Computed values

We ran GGA-PBE on the point defect Ca_Ba in BaCuRuAs2 [I-4m2] (substituted fraction x = 1/5) and found that its density of electronic states g(E) within roughly 0.4 eV on either side of the Fermi level is 0.759 states/eV per atom.
We ran LAK on ZrOsP [P-62m] and found that its density of electronic states g(E) within roughly 0.4 eV on either side of the Fermi level is 0.429 states/eV per atom.
When a vanadium-for-hafnium substitution (site 1 of 6) in Hf2CN [Pm] (doped with 16.7% vanadium) is calculated with MS2, the density of electronic states g(E) within roughly 0.4 eV on either side of the Fermi level is 0.305 states/eV per atom.
We ran GGA-PBE on the point defect Pb_Ta in TaNbC [P3m1] (doped with 25% lead) and found that its density of electronic states g(E) within roughly 0.4 eV on either side of the Fermi level is 0.399 states/eV per atom.
When W2MoS9 [Cmmm] is calculated with GGA-PBE, the density of electronic states g(E) within roughly 0.4 eV on either side of the Fermi level is 0.605 states/eV per atom.
We ran r²SCAN on BaSrAlGa7 [Cm] and found that its density of electronic states g(E) within roughly 0.4 eV on either side of the Fermi level is 0.243 states/eV per atom.
When a neutral N interstitial in CoNiSi4 [Pmmn] (24-atom cell) is calculated with GGA-PBEsol, the density of electronic states g(E) within roughly 0.4 eV on either side of the Fermi level is 0.176 states/eV per atom.
When the neutral point defect V_Ge in Si4C3Ge [P-43m] (64 atoms/cell) is calculated with GGA-PBE (remark: doubtful), the density of electronic states g(E) within roughly 0.4 eV on either side of the Fermi level is 0.054 states/eV per atom.
We ran PBE+D3(BJ) on Tl3Ag [Fm-3m] (remark: doubtful) and found that its density of electronic states g(E) within roughly 0.4 eV on either side of the Fermi level is 0.442 states/eV per atom.
When SnGe [P21/m] is calculated with revPBE, the density of electronic states g(E) within roughly 0.4 eV on either side of the Fermi level is 0.087 states/eV per atom.
When the neutral point defect V_Zr (next to 3 C and 3 N) in ScZr2CN2 [P3m1] (24 atoms/cell) is calculated with GGA-PBEsol, the density of electronic states g(E) within roughly 0.4 eV on either side of the Fermi level is 0.248 states/eV per atom.
When bcc Nb is calculated with GGA-PBE, the density of electronic states g(E) within roughly 0.4 eV on either side of the Fermi level is 1.417 states/eV per atom.